At the PBEsol level, the band of the symmetric C-H stretch of CH3 bonded to Si (3 modes per cell) at the reacting site before the step O-SiMe3* + Sn(NMe2)4 → O-Sn(NMe2)3* + SiMe3(NMe2) (earlier: SiMe3(NMe2) binds at O-H and loses NMe2 as HNMe2) on α-cristobalite SiO2(101) with 4.9 single silanols per nm² (1.6 nm² cell) (remark: not checked against measurements; rough, from few k-points) shows an integrated IR absorption intensity per cell, summed over both in-plane polarisations of 7.0 km/mol.